With r2SCAN, we obtain for Y2Rh3Ge in R-3m (remark: not checked against measurements) a Ge s contribution to the projected density of states at the Fermi level of 1 % and a Ge p-orbital share of the PDOS at E_F of 12 %. With r2SCAN, we obtain for cubic elemental silver (Ag) in Fm-3m (remark: not checked against measurements) an Ag s contribution to the projected density of states at the Fermi level of 53 %, an Ag p-orbital share of the PDOS at E_F of 30 % and an Ag d-orbital share of the PDOS at E_F of 17 %.